Relaxed structures from a DFT study of Ga on Hf's site near the interface of amorphous HfO2 on amorphous InGaZn4O7

They can include metastable forms and reference structures, such as a clean host or a free molecule. Learned potentials proposed many of the starting structures, and made any amorphous part.

A periodic cell (Ga12Hf39In11O157Zn44, charge -1), relaxed in r2SCAN:
263
Lattice="11 0 0 0 11 0 0 0 26.5684" pbc="T T T"
O 4.369 8.605 0.241
O 10.969 7.134 0.54
O 2.958 6.491 0.683
In 1.439 2.503 0.843
O 9.725 9.505 0.845
O 6.763 8.976 0.943
Zn 0.19 10.761 1.027
Zn 7.344 7.116 1.078
O 6.18 5.555 1.308
Zn 5.896 1.808 1.421
O 1.284 4.468 1.484
Zn 2.831 8.345 1.487
In 7.994 10.528 1.533
O 1.834 9.936 1.629
O 5.167 10.993 1.555
O 10.851 1.56 2.021
Zn 4.429 6.028 1.969
Zn 3.322 0.054 2.171
Zn 10.168 7.939 2.152
O 7.806 1.454 2.258
O 2.618 1.859 2.476
Zn 5.539 9.142 2.52
O 5.419 3.235 2.618
O 8.902 4.126 2.68
Zn 6.926 4.385 2.69
Ga 9.298 2.36 2.762
O 8.432 7.253 2.768
O 4.262 7.792 2.926
Zn 1.477 5.173 3.221
O 3.453 5.412 3.623
O 7.065 9.977 3.578
Zn 0.983 1.829 3.712
In 3.73 3.208 3.735
O 0.117 6.502 3.657
O 10.252 9.17 3.908
O 3.993 10.583 4.034
In 9.052 5.713 4.117
Zn 5.795 0.238 4.378
Zn 8.205 8.673 4.412
O 9.946 1.875 4.507
O 1.713 3.515 4.452
O 7.096 4.886 4.629
Ga 3.634 7.041 4.615
O 2.192 8.341 4.598
Zn 10.127 10.936 4.712
Ga 0.399 7.956 4.764
O 5.024 2.056 5.041
O 1.264 0.295 5.097
Ga 2.732 10.026 5.173
Zn 6.356 3.366 5.462
O 8.278 7.205 5.664
O 5.042 7.367 5.759
Zn 1.044 4.684 5.921
O 10.045 4.961 5.868
Zn 9.556 3.067 6.096
Zn 6.536 6.143 6.105
O 8.909 10.413 6.125
O 2.371 6.083 6.287
O 6.014 10.842 6.389
Ga 1.181 1.351 6.645
O 0.086 7.938 6.574
O 7.765 2.427 6.735
Zn 4.671 1.293 6.769
Zn 5.366 8.988 6.756
Ga 7.69 0.51 6.947
O 0.448 2.991 6.933
O 5.348 4.499 6.878
O 3.293 9.497 6.892
In 9.466 6.58 7.328
O 2.85 1.137 7.409
Zn 10.199 9.567 7.378
Zn 3.715 5.303 7.487
Zn 1.989 7.658 7.551
O 0.121 0.291 7.723
O 7.624 5.537 7.971
In 6.582 3.654 8.414
O 6.351 8.35 8.361
O 5.236 2.015 8.499
Ga 2.658 10.457 8.471
Zn 0.643 3.885 8.724
O 10.678 5.567 8.74
O 7.707 0.278 8.76
O 9.405 8.389 8.759
O 1.462 9.077 8.845
O 2.605 4.147 8.886
O 3.495 6.897 8.855
Zn 3.32 2.36 9.207
Ga 0.24 0.924 9.457
Zn 4.633 8.357 9.465
Zn 5.741 0.549 9.63
In 6.735 6.461 9.617
O 4.197 10.252 9.591
O 2.044 0.772 9.842
O 10.685 2.598 9.827
In 7.709 9.347 9.809
O 5.344 4.893 10.024
In 10.955 8.935 10.329
Zn 8.255 1.362 10.443
O 7.366 3.128 10.405
O 10.107 10.872 10.395
In 3.287 5.506 10.458
Ga 10.273 5.907 10.477
O 8.424 6.118 10.89
O 6.048 7.992 10.87
O 4.081 2.101 11.03
O 0.532 7.096 11.095
O 6.894 10.987 11.101
Zn 5.573 3.362 11.373
O 8.933 8.859 11.507
In 3.326 10.979 11.528
Zn 8.403 4.266 11.656
O 10.404 4.54 11.731
Zn 10.759 2.62 11.792
O 1.583 9.775 11.912
O 2.271 4.585 12.072
O 3.708 6.886 12.099
Zn 2.066 7.943 12.202
Zn 9.393 10.629 12.246
O 9.066 1.604 12.303
Zn 2.746 2.657 12.4
Zn 8.295 7.385 12.573
Ga 5.162 7.946 12.591
O 4.697 9.732 12.583
O 1.009 1.785 12.978
Zn 6.346 10.806 12.952
Zn 0.524 5.471 13.086
O 5.122 4.026 13.162
O 3.702 0.938 13.441
O 6.538 7.019 13.437
O 8.161 4.102 13.573
Zn 3.451 5.113 13.623
Zn 1.049 10.842 13.673
O 6.529 1.646 13.771
O 1.39 7.121 13.811
Ga 8.273 2.273 13.908
O 9.575 6.633 13.863
O 10.217 9.973 13.861
Zn 6.454 5.072 14.012
O 7.154 9.603 14.249
O 2.933 3.193 14.379
Zn 10.73 8.119 14.353
O 10.925 4.255 14.625
Zn 4.063 10.266 14.618
Hf 4.795 2.241 14.695
O 4.495 8.216 14.729
O 2.155 9.724 14.89
Hf 1.113 2.674 14.976
O 9.376 1.528 15.176
Hf 9.262 5.222 15.344
Hf 8.727 10.348 15.331
O 3.1 5.749 15.442
Hf 2.581 7.701 15.464
O 7.263 5.876 15.624
Hf 6.488 7.834 15.55
O 1.015 0.866 15.692
O 4.771 0.655 15.975
O 8.471 8.324 16.023
O 5.103 3.761 16.051
O 8.208 3.71 16.248
O 0.641 7.996 16.183
O 7.513 0.524 16.445
O 10.207 9.994 16.594
O 1.836 3.311 16.775
Hf 1.263 10.241 16.861
O 5.387 6.629 17.008
O 5.903 9.133 17.018
O 9.825 6.011 17.093
Hf 3.395 4.649 17.159
O 2.879 8.815 17.205
Hf 8.711 2.025 17.308
Hf 6.626 4.731 17.42
Hf 10.024 8.023 17.439
Hf 5.875 0.127 17.667
O 2.121 0.645 18.14
O 10.272 3.514 18.127
O 10.293 1.016 18.209
Hf 4.497 8.014 18.207
O 2.962 6.276 18.285
O 7.287 2.964 18.418
Hf 0.934 2.327 18.463
O 4.918 4.367 18.52
O 7.716 5.856 18.745
O 0.226 9.397 18.652
O 4.878 1.59 18.83
O 8.624 8.7 18.772
O 7.652 0.48 18.875
O 4.691 9.979 18.935
O 2.362 3.834 19.122
Hf 9.585 5.129 19.227
O 0.258 6.838 19.309
Ga 3.528 0.302 19.469
Hf 9.442 10.578 19.536
O 5.636 7.511 19.834
Hf 4.231 3.229 20.068
Hf 1.872 5.66 20.08
Hf 7.678 7.742 20.294
O 0.737 1.981 20.45
Hf 7.306 2.002 20.421
Hf 1.031 8.712 20.36
O 2.337 10.223 20.412
O 8.723 3.695 20.483
O 2.733 7.541 20.633
O 0.026 4.666 20.711
O 9.114 1.143 20.821
O 3.3 1.586 20.912
O 8.994 6.431 20.959
O 5.915 3.43 21.106
O 8.623 9.416 21.107
O 10.954 10.364 21.068
O 6.246 0.533 21.249
O 3.541 4.926 21.174
Hf 10.189 2.755 21.52
Hf 4.683 7.56 21.682
Hf 1.688 0.61 21.807
O 10.986 7.985 22.069
O 6.709 8.245 22.137
O 4.455 9.433 22.123
O 1.385 5.932 22.336
Hf 10.206 5.923 22.515
O 5.887 6.001 22.563
O 7.777 2.494 22.657
Hf 6.147 10.275 22.676
Hf 9.8 9.862 22.777
O 10.931 1.183 22.9
O 1.78 3.292 22.983
Hf 6.563 4.121 22.976
O 1.733 9.716 22.966
Hf 2.986 4.751 23.143
O 10.326 3.939 23.187
O 3.559 7.098 23.334
Hf 1.572 7.716 23.438
O 8.294 5.479 23.505
O 8.149 10.792 23.468
O 2.432 1.004 23.748
O 4.649 3.543 23.651
O 8.905 8.183 23.708
Hf 7.098 7.17 24.012
O 5.643 0.633 24.205
Hf 0.568 2.482 24.452
O 0.008 6.713 24.494
Hf 7.78 1.46 24.572
O 5.853 8.787 24.598
O 10.808 9.658 24.67
Hf 4.048 1.94 24.87
Zn 9.139 4.109 24.886
O 2.505 5.656 24.935
Hf 1.865 10.441 24.939
O 9.559 2.043 25.035
O 7.195 3.531 24.962
O 5.621 6.079 25.209
O 2.232 8.44 25.239
Hf 3.966 7.179 25.472
O 2.382 2.908 25.606
Hf 9.876 8.102 25.605
O 10.972 4.091 25.749
O 3.649 0.052 25.801
O 8.165 7.108 25.881
O 0.833 0.858 26.036
Hf 5.512 10.153 26.104
Zn 5.931 4.407 26.231
O 7.25 0.356 26.257
O 5.096 2.633 26.405
Hf 1.101 5.634 26.406

A periodic cell (Ga12Hf39In11O157Zn44, charge -1), relaxed in r2SCAN:
263
Lattice="11 0 0 0 11 0 0 0 26.5684" pbc="T T T"
O 4.404 8.601 0.158
O 10.963 7.113 0.543
O 2.963 6.476 0.668
In 1.46 2.504 0.833
O 9.733 9.495 0.85
O 6.791 8.965 0.908
Zn 0.186 10.766 1.038
Zn 7.353 7.101 1.09
O 6.187 5.543 1.315
Zn 5.91 1.784 1.404
Zn 2.865 8.358 1.441
O 1.293 4.468 1.476
O 5.173 10.971 1.529
O 1.864 9.947 1.558
In 8.004 10.515 1.557
O 10.863 1.562 2.021
Zn 4.437 6.02 1.963
Zn 3.337 0.056 2.165
Zn 10.177 7.924 2.159
O 7.812 1.438 2.298
O 2.626 1.858 2.472
Zn 5.552 9.139 2.484
O 5.41 3.224 2.578
O 8.906 4.119 2.684
Zn 6.928 4.359 2.695
Ga 9.308 2.354 2.772
O 8.438 7.25 2.774
O 4.26 7.801 2.886
Zn 1.483 5.174 3.215
O 3.464 5.42 3.615
O 7.062 9.957 3.57
Zn 0.994 1.835 3.712
In 3.743 3.208 3.73
O 0.124 6.505 3.655
O 10.262 9.173 3.907
O 3.995 10.593 4.028
In 9.052 5.709 4.121
Zn 5.802 0.231 4.377
O 1.726 3.523 4.444
Zn 8.213 8.675 4.425
O 9.965 1.877 4.515
O 7.093 4.884 4.624
Ga 3.642 7.054 4.596
O 2.201 8.351 4.585
Zn 10.141 10.937 4.724
Ga 0.41 7.957 4.765
O 5.037 2.063 5.035
O 1.272 0.298 5.1
Ga 2.742 10.033 5.176
Zn 6.371 3.366 5.48
O 8.281 7.202 5.667
O 5.055 7.384 5.728
Zn 1.054 4.691 5.918
O 10.052 4.965 5.867
Zn 9.568 3.069 6.105
Zn 6.536 6.146 6.102
O 8.909 10.407 6.123
O 2.378 6.092 6.281
O 6.02 10.847 6.383
Ga 1.187 1.357 6.648
O 0.093 7.944 6.573
O 7.775 2.428 6.737
Zn 4.68 1.299 6.767
Zn 5.369 8.99 6.76
O 0.464 3.002 6.93
O 5.354 4.51 6.88
O 3.301 9.5 6.894
Ga 7.695 0.509 6.951
In 9.47 6.586 7.332
O 2.857 1.138 7.406
Zn 10.21 9.574 7.385
Zn 3.716 5.308 7.487
Zn 1.994 7.667 7.555
O 0.108 0.312 7.721
O 7.628 5.543 7.974
In 6.584 3.664 8.424
O 6.35 8.356 8.363
O 5.24 2.022 8.497
Ga 2.666 10.466 8.476
Zn 0.648 3.897 8.726
O 10.686 5.58 8.741
O 7.705 0.283 8.764
O 9.407 8.399 8.762
O 1.454 9.097 8.837
O 2.612 4.155 8.886
O 3.498 6.911 8.85
Zn 3.325 2.368 9.211
Ga 0.24 0.938 9.459
Zn 4.639 8.367 9.479
Zn 5.739 0.565 9.649
In 6.741 6.472 9.62
O 4.197 10.261 9.601
O 2.046 0.784 9.84
O 10.68 2.613 9.818
In 7.71 9.357 9.817
O 5.349 4.902 10.022
In 10.957 8.954 10.338
O 7.372 3.135 10.409
O 10.105 10.891 10.403
Zn 8.264 1.366 10.452
In 3.292 5.523 10.456
Ga 10.28 5.927 10.478
O 8.43 6.132 10.891
O 6.056 8.002 10.877
O 4.094 2.102 11.032
O 0.543 7.114 11.088
O 6.899 10.997 11.11
Zn 5.582 3.373 11.377
O 8.938 8.872 11.512
In 3.32 10.988 11.545
Zn 8.408 4.282 11.659
O 10.411 4.561 11.731
Zn 10.759 2.639 11.784
O 1.572 9.791 11.924
O 2.284 4.599 12.068
O 3.712 6.905 12.09
Zn 2.066 7.959 12.214
O 9.073 1.614 12.315
Zn 9.401 10.638 12.268
Zn 2.757 2.673 12.392
Zn 8.294 7.401 12.581
Ga 5.164 7.954 12.607
O 4.702 9.74 12.585
O 1.027 1.818 12.944
Zn 6.353 10.801 12.963
Zn 0.543 5.465 13.089
O 5.133 4.036 13.16
O 6.543 7.03 13.447
O 3.717 0.939 13.456
O 8.16 4.111 13.572
Zn 3.469 5.127 13.616
Zn 1.033 10.852 13.698
O 6.529 1.64 13.782
O 1.396 7.113 13.809
Ga 8.266 2.283 13.911
O 9.557 6.656 13.887
O 10.192 9.967 13.889
Zn 6.457 5.086 14.023
O 7.15 9.603 14.28
O 2.948 3.205 14.379
Zn 10.742 8.123 14.356
O 10.918 4.256 14.621
Zn 4.066 10.273 14.635
Hf 4.8 2.243 14.702
O 4.503 8.215 14.728
O 2.177 9.698 14.885
Hf 1.127 2.683 14.965
O 9.333 1.522 15.199
Hf 9.261 5.234 15.349
O 3.126 5.75 15.436
Hf 8.712 10.349 15.384
Hf 2.584 7.7 15.479
O 0.983 0.84 15.563
O 7.257 5.898 15.636
Hf 6.482 7.854 15.573
O 4.728 0.701 16.028
O 5.123 3.778 16.044
O 8.438 8.354 16.122
O 8.191 3.727 16.23
O 0.637 7.95 16.177
O 7.476 0.519 16.496
O 10.219 9.998 16.627
O 1.83 3.311 16.774
Hf 1.291 10.275 16.859
O 5.391 6.639 17.047
O 5.832 9.154 17.03
Hf 3.398 4.63 17.14
O 9.808 6.016 17.107
O 2.892 8.806 17.223
Hf 8.702 2.043 17.291
Hf 6.617 4.752 17.424
Hf 10.072 8.024 17.47
Hf 5.816 0.158 17.731
O 1.965 0.695 18.031
O 10.266 3.517 18.105
Hf 4.499 8.034 18.232
O 10.214 1.036 18.273
O 2.937 6.236 18.269
O 7.338 3.011 18.422
Hf 0.946 2.302 18.477
O 4.907 4.327 18.51
O 0.302 9.389 18.645
O 7.717 5.884 18.768
O 7.614 0.441 18.913
O 8.718 8.702 18.891
O 5.175 1.618 19.077
O 4.812 9.952 19.077
O 2.375 3.78 19.163
Hf 9.587 5.108 19.205
O 0.27 6.816 19.292
Hf 9.412 10.61 19.553
O 5.647 7.424 19.844
Hf 1.888 5.658 20.045
Hf 4.225 3.139 20.057
Hf 7.675 7.694 20.286
Hf 1.111 8.768 20.349
Hf 7.229 2.006 20.366
O 0.751 1.975 20.49
O 8.693 3.678 20.494
O 2.436 10.26 20.478
O 2.792 7.546 20.575
Ga 4.343 10.858 20.614
O 0.012 4.654 20.716
O 9.045 1.141 20.847
O 9.015 6.428 20.95
O 10.931 10.343 21.041
O 5.899 3.44 21.104
O 3.471 1.509 21.155
O 3.557 4.957 21.17
O 8.407 9.531 21.248
O 6.129 0.464 21.29
Hf 10.148 2.725 21.521
Hf 4.695 7.447 21.669
Hf 1.694 0.643 21.797
O 4.645 9.465 21.94
O 10.982 8 22.062
O 6.719 8.055 22.149
O 1.408 5.952 22.317
Hf 10.242 5.882 22.462
O 5.78 5.925 22.624
O 7.731 2.451 22.675
Hf 6.523 10.109 22.685
Hf 9.87 9.87 22.8
O 10.91 1.142 22.909
O 1.78 3.272 22.953
Hf 6.554 4.085 22.965
O 1.741 9.713 22.985
Hf 2.99 4.717 23.116
O 10.322 3.912 23.18
O 8.296 5.476 23.444
O 3.558 7.219 23.352
Hf 1.54 7.716 23.46
O 4.649 3.508 23.644
O 8.268 10.86 23.551
O 2.388 1.003 23.776
O 8.862 8.245 23.76
Hf 7.119 7.094 24.059
O 5.721 0.573 24.198
Hf 0.578 2.45 24.449
O 10.975 6.699 24.483
O 6.012 8.862 24.507
Hf 7.764 1.508 24.626
O 10.825 9.64 24.681
Hf 4.074 1.891 24.831
Zn 9.167 4.124 24.882
O 2.485 5.654 24.888
O 7.217 3.58 24.975
Hf 1.869 10.427 24.972
O 9.567 2.068 25.055
O 5.615 6.105 25.245
O 2.179 8.412 25.282
Hf 3.928 7.152 25.467
O 2.415 2.886 25.594
Hf 9.866 8.092 25.615
O 0.004 4.081 25.734
O 3.678 0.023 25.765
O 8.193 7.021 25.896
O 0.831 0.854 26.042
Hf 5.56 10.165 26.051
Zn 5.929 4.399 26.248
O 7.27 0.387 26.304
O 5.134 2.596 26.36
Hf 1.101 5.631 26.397

A periodic cell (Ga12Hf39In11O157Zn44, charge +1), relaxed in r2SCAN:
263
Lattice="11 0 0 0 11 0 0 0 26.5684" pbc="T T T"
O 4.356 8.642 0.165
O 10.918 7.158 0.548
O 2.922 6.51 0.689
In 1.494 2.516 0.86
O 6.745 9.001 0.933
O 9.705 9.539 0.851
Zn 7.333 7.145 1.122
Zn 0.161 10.805 1.055
O 6.173 5.583 1.321
Zn 5.891 1.832 1.449
O 5.166 0.017 1.541
O 1.271 4.476 1.499
Zn 2.853 8.391 1.511
O 1.851 9.987 1.525
In 7.978 10.54 1.583
O 10.868 1.594 2.016
Zn 4.424 6.037 1.986
Zn 3.324 0.075 2.181
Zn 10.151 7.971 2.18
O 7.803 1.478 2.286
O 2.638 1.879 2.49
Zn 5.539 9.163 2.55
O 5.396 3.284 2.59
O 8.907 4.152 2.668
Zn 6.932 4.396 2.7
Ga 9.306 2.387 2.765
O 8.419 7.284 2.785
O 4.246 7.815 2.897
Zn 1.469 5.185 3.246
O 3.448 5.434 3.618
O 0.115 6.526 3.643
O 7.062 9.987 3.585
Zn 0.987 1.858 3.723
In 3.743 3.236 3.761
O 10.267 9.193 3.902
O 4.009 10.581 4.017
In 9.053 5.734 4.121
Zn 5.802 0.264 4.388
O 9.963 1.893 4.503
O 1.725 3.536 4.456
Zn 8.216 8.718 4.474
O 7.105 4.894 4.628
Ga 3.623 7.051 4.625
O 2.197 8.363 4.572
Zn 10.152 10.957 4.715
Ga 0.408 7.971 4.761
O 5.043 2.073 5.036
O 1.282 0.31 5.088
Ga 2.748 10.039 5.171
Zn 6.385 3.373 5.476
O 8.287 7.212 5.674
O 5.063 7.385 5.72
Zn 1.055 4.699 5.933
O 10.061 4.971 5.859
Zn 9.572 3.079 6.101
Zn 6.542 6.151 6.103
O 8.907 10.397 6.097
O 2.398 6.1 6.266
O 6.024 10.854 6.384
Ga 1.195 1.357 6.643
O 0.102 7.942 6.568
O 7.783 2.425 6.734
Zn 5.384 8.994 6.738
Zn 4.69 1.312 6.772
Ga 7.706 0.508 6.937
O 0.466 2.999 6.928
O 5.365 4.501 6.882
O 3.314 9.498 6.88
In 9.482 6.578 7.325
O 2.867 1.137 7.398
Zn 10.211 9.569 7.361
Zn 3.727 5.299 7.478
Zn 2.005 7.665 7.543
O 0.117 0.298 7.706
O 7.645 5.522 7.967
O 6.372 8.342 8.337
In 6.606 3.646 8.415
O 5.25 2.017 8.51
Ga 2.684 10.462 8.461
O 7.724 0.268 8.749
Zn 0.656 3.877 8.723
O 10.706 5.566 8.727
O 9.422 8.389 8.746
O 3.514 6.893 8.841
O 1.485 9.085 8.832
O 2.621 4.142 8.882
Zn 3.334 2.354 9.208
Ga 0.256 0.92 9.443
Zn 4.654 8.357 9.428
Zn 5.775 0.536 9.617
In 6.75 6.452 9.599
O 4.221 10.251 9.584
O 2.06 0.774 9.829
O 10.68 2.59 9.814
In 7.729 9.339 9.792
O 5.367 4.882 10.038
In 10.972 8.932 10.299
Zn 8.296 1.339 10.434
O 7.386 3.101 10.412
In 3.309 5.503 10.44
O 10.127 10.872 10.393
Ga 10.3 5.902 10.462
O 6.066 7.99 10.842
O 8.446 6.101 10.872
O 4.086 2.081 11.046
O 0.554 7.1 11.073
O 6.924 10.975 11.099
Zn 5.587 3.333 11.355
O 8.96 8.856 11.493
In 3.357 10.974 11.516
Zn 8.434 4.247 11.633
O 10.427 4.537 11.722
Zn 10.773 2.611 11.771
O 1.617 9.779 11.906
O 2.298 4.579 12.063
O 3.729 6.868 12.1
Zn 2.078 7.936 12.169
O 9.097 1.567 12.317
Zn 9.442 10.601 12.254
Zn 2.744 2.653 12.385
Zn 8.338 7.364 12.521
Ga 5.187 7.932 12.549
O 4.739 9.725 12.58
Zn 6.414 10.757 12.949
O 1.027 1.805 12.957
Zn 0.588 5.418 13.062
O 5.143 3.964 13.175
O 6.578 7.005 13.382
O 3.727 0.914 13.474
O 8.182 4.064 13.564
Zn 3.484 5.095 13.6
Zn 1.084 10.836 13.658
O 6.549 1.58 13.828
O 1.411 7.085 13.771
Ga 8.282 2.23 13.885
Zn 6.482 5.067 13.918
O 9.554 6.627 13.872
O 10.255 9.926 13.879
Zn 10.768 8.063 14.342
O 7.199 9.567 14.299
O 2.942 3.181 14.388
O 10.934 4.23 14.618
Zn 4.094 10.226 14.563
Hf 4.799 2.21 14.689
O 4.566 8.179 14.714
O 2.21 9.68 14.84
Hf 1.133 2.652 14.978
O 9.326 1.527 15.23
Hf 9.263 5.197 15.297
O 3.099 5.731 15.42
Hf 2.614 7.703 15.403
Hf 8.828 10.263 15.379
Hf 6.562 7.8 15.472
O 1.004 0.801 15.552
O 7.233 5.847 15.574
O 4.801 0.636 16.047
O 5.036 3.728 16.074
O 8.514 8.305 16.091
O 0.684 7.913 16.165
O 8.147 3.727 16.276
O 7.626 0.357 16.586
O 10.287 9.962 16.695
O 1.828 3.299 16.821
Hf 1.337 10.237 16.847
O 9.764 5.988 17.048
O 5.347 6.527 17.02
O 5.937 8.996 17.021
Hf 3.351 4.651 17.108
O 2.974 8.795 17.148
Hf 8.682 2.048 17.273
Hf 6.574 4.706 17.35
Hf 10.156 7.956 17.502
Hf 5.924 10.868 17.562
O 1.851 0.691 18.054
O 10.211 3.493 18.064
Hf 4.453 7.883 18.209
O 10.116 1.036 18.348
O 2.966 6.281 18.322
O 7.086 2.758 18.372
Hf 0.9 2.324 18.52
O 4.861 4.292 18.505
O 7.658 5.762 18.7
O 0.471 9.261 18.674
O 8.753 8.675 18.898
O 4.77 9.95 18.977
O 7.403 0.318 19.07
Hf 9.537 5.111 19.144
O 0.117 6.663 19.131
O 2.239 3.94 19.257
Hf 9.297 10.615 19.583
O 3.947 1.572 19.919
O 5.614 7.426 19.858
Hf 1.7 5.775 20.073
Hf 4.16 3.624 20.197
Hf 7.644 7.758 20.326
Hf 7.227 2.007 20.427
O 8.643 3.627 20.382
O 0.659 2.07 20.53
Hf 1.188 9.019 20.47
O 2.696 7.645 20.606
O 2.481 10.532 20.592
Ga 4.377 10.715 20.58
O 10.887 4.717 20.771
O 8.975 1.139 20.904
O 8.908 6.428 20.951
O 10.875 10.472 21.046
O 5.919 3.505 21.104
O 5.987 0.521 21.326
O 3.405 1.938 21.282
O 3.55 5.228 21.27
O 8.367 9.54 21.259
Hf 10.038 2.798 21.567
Hf 4.653 7.394 21.694
Hf 1.598 0.837 21.888
O 4.596 9.437 21.946
O 10.95 8.045 22.007
O 6.662 8.094 22.176
O 1.336 5.969 22.331
Hf 10.149 5.954 22.494
O 5.781 5.949 22.646
O 7.757 2.528 22.669
Hf 6.444 10.145 22.747
Hf 9.839 9.912 22.822
O 1.711 3.253 22.927
O 1.627 9.767 22.947
O 10.842 1.203 22.972
Hf 6.518 4.12 23.016
O 10.261 3.977 23.215
Hf 2.873 4.746 23.202
O 3.507 7.229 23.374
O 8.246 5.515 23.49
Hf 1.488 7.756 23.452
O 8.215 10.906 23.536
O 4.576 3.566 23.636
O 2.429 1.023 23.766
O 8.834 8.28 23.751
Hf 7.072 7.149 24.091
O 5.686 0.639 24.209
Hf 0.489 2.525 24.519
O 10.927 6.773 24.466
O 5.986 8.936 24.519
Hf 7.733 1.527 24.666
O 10.776 9.703 24.694
Hf 4.058 1.938 24.869
Zn 9.1 4.194 24.925
O 2.402 5.691 24.919
O 7.155 3.595 24.989
Hf 1.839 10.477 24.971
O 9.515 2.123 25.116
O 5.563 6.154 25.255
O 2.148 8.472 25.254
Hf 3.867 7.19 25.502
O 2.362 2.955 25.574
Hf 9.827 8.148 25.635
O 3.639 0.081 25.792
O 10.933 4.157 25.75
O 8.151 7.081 25.907
O 0.808 0.909 26.029
Hf 5.518 10.204 26.11
O 7.257 0.4 26.303
Zn 5.891 4.449 26.285
O 5.093 2.646 26.395
Hf 1.054 5.663 26.468
